{"compound": "AlB2-type YB2(10-11) surface", "space_group": "P6/mmm", "system": "11.4 Å thick layer", "method": "DFT-PBEsol", "work function Φ [eV]": 3.21}
{"compound": "MnNiN2", "space_group": "I-42d", "system": "zinc incorporated on the nickel sublattice, substitution level 1/8", "method": "DFT (r2SCAN)", "substitution energy [eV]": 0.06}